Computed values

Formula  Symmetry  Case  Functional  Result
CO₄SF₂(1 0 3) surface  P4̄2₁m, tetragonal  -  r2SCAN+rVV10  γ_surf 0.10 J/m2
anti-CdCl2-type Cs₂O(0001) surface  -  -  band alignment in G0W0 (on r2SCAN's bands)  quasiparticle ionisation energy (IE) from G_0W_0 2.49 eV
Tl2Ge5S6  P21/c  -  HSE06  HSE06 energy gap of a single layer in vacuum 1.65 eV
Si₂₀S₃₉  P1, triclinic  -  r2SCAN+rVV10  atomic volume 21.8 Å³/atom
Mg9(CN2)7(OH)2F2  P-3m1  start: r²SCAN  GW (G₀W₀@r2SCAN)  theoretical band gap Eg 3.21 eV
GdO₂H  P2₁/m, monoclinic  -  r2SCAN  net magnetic moment μ 0.00 μB per atom
NaBa2Th2Os6Si6  I4/mmm  -  r2SCAN  net magnetic moment μ 0.00 μB per atom
RhAgTe₄  P2/m, monoclinic  nonmagnetic calculation  r2SCAN+D4  formation energy from the elements -0.24 eV per atom